Computed values

TiN(111) ending in a complete oxygen layer at the would-be nitrogen sites, with every third O atom bonded to H, (1-ethyl-1,4-cyclohexadiene)(ethylbenzene)ruthenium adsorbed, 0.93 nm² cell; r2SCAN+rVV10 (remark: crowded by its periodic images); shortest distance from the molecule's H to the surface's Ti 2.89 angstrom; adsorption-induced elongation of the molecule's longest-stretched Ru-C bond 3 %; adsorbate net charge from Bader analysis 0.05 e